## MgTiCu2 [P4/mmm, #123], (110) facet, 6.6 Å thin film
GGA-PBE results
mean nearest-neighbour (NN) spacing: 2.601 Å
height difference between the highest and lowest nuclei in the film: 4.726 Å
smallest interatomic separation: 2.527 Å

## CaBe2Ge2 [P4/nmm, #129], (100) facet, 4.0 Å thin film
GGA-PBE results
mean nearest-neighbour (NN) spacing: 2.410 Å
height difference between the highest and lowest nuclei in the film: 2.381 Å
smallest interatomic separation: 2.240 Å

## CoFe2 [Cmmm, #65], (010) facet, 5.9 Å thin film
DFT-LDA results
mean nearest-neighbour (NN) spacing: 2.368 Å
height difference between the highest and lowest nuclei in the film: 3.917 Å
smallest interatomic separation: 2.339 Å

## AlInO3 [R3c], (11-20) surface, 7.7 Å film
GGA-PBEsol results
mean nearest-neighbour (NN) spacing: 1.906 Å
height difference between the highest and lowest nuclei in the film: 6.998 Å
smallest interatomic separation: 1.802 Å

## PbTiCl6 [R3, #146], two-dimensional crystal, 2-layer stack
rev-vdW-DF2 results
mean nearest-neighbour (NN) spacing: 2.420 Å
z_max − z_min of the atomic positions: 8.298 Å
mean layer spacing: 5.462 Å

## 2H-vanadium disulfide [P6_3/mmc, #194], two-dimensional crystal, 5-layer stack
PBE+D3(BJ) results
mean nearest-neighbour (NN) spacing: 2.347 Å
z_max − z_min of the atomic positions: 26.40 Å
mean layer spacing: 5.850 Å

## niobium pentoxide [Pmmn, #59], (010) facet, 6.4 Å thin film
r²SCAN results
mean nearest-neighbour (NN) spacing: 1.863 Å
height difference between the highest and lowest nuclei in the film: 4.600 Å
smallest interatomic separation: 1.805 Å

## ordered ZrSe1.5S0.5 [Cm, #8], two-dimensional crystal, 1-layer
PBE+D3(BJ) results
mean nearest-neighbour (NN) spacing: 2.622 Å
z_max − z_min of the atomic positions: 3.228 Å
a: 3.732 Å
unit cell dimension b: 6.449 Å